| Formula | Space group | System | Functional | Result |
|---|---|---|---|---|
| Si2CN4 | Aea2 | +2.4% biaxial strain in the (001) plane | GFN1-xTB (tight binding) | effective mass of electrons 1.47 m_0 |
| Ta3SiGe4 | P-43m, cubic | - | r2SCAN | formation energy 0.9 eV per atom |